Q: What does SevenNet-l3i5 (machine-learned potential) give for NaAcPb₂Se₃S (Imm2)?
A: The ΔHf is -1.15 eV atom⁻¹.

Task: estimate the MACE-MPA-0 (machine-learned potential) result for Ti8SnGeN4O2 (Imm2).
Answer: ΔHf -1.70 eV atom⁻¹